First-principles data

Q: What does r2SCAN give for LiHfIrSn in F-43m?
A: The density is 12.43 g/cm³, the energy above competing phases is -100 meV/atom and the cohesive energy is 5.39 eV/atom.

Q: What does r2SCAN give for Sr2ReTcO6 in R-3?
A: The density is 7.42 g/cm³, the energy above competing phases is 25 meV/atom and the cohesive energy is 5.82 eV/atom.

Q: What does r2SCAN give for Y5Pd4 in C2/c?
A: The density is 6.58 g/cm³, the cohesive energy is 4.90 eV/atom and the states at Fermi level is 0.72 per eV per atom.

Task: estimate the r2SCAN result for Na5InO4 in Pmmn.
Answer: density 3.21 g/cm³, energy above competing phases 6 meV/atom and cohesive energy 3.48 eV/atom

Task: estimate the PBE result for Rb2NaLuCl6 in Fm-3m.
Answer: density 3.15 g/cm³, energy above competing phases -3 meV/atom and cohesive energy 3.66 eV/atom

Q: What does r2SCAN give for PtSe2 in P-3m1?
A: The density is 8.40 g/cm³, the energy above competing phases is -114 meV/atom and the cohesive energy is 4.04 eV/atom.
As measured, it has a density of 9.53 g/cm³.

Task: estimate the r2SCAN result for NbWC in R3m.
Answer: density 12.09 g/cm³, energy above competing phases 232 meV/atom, cohesive energy 7.55 eV/atom and states at Fermi level 0.55 per eV per atom

Task: estimate the r2SCAN result for SiPN3 in P21.
Answer: density 3.00 g/cm³, energy above competing phases 10 meV/atom and cohesive energy 5.30 eV/atom